We ran DFT-r2SCAN on Sn2Ge3C5Si2 (P1) and found that its average distance between C and its 4 nearest neighbours is 1.997 Å.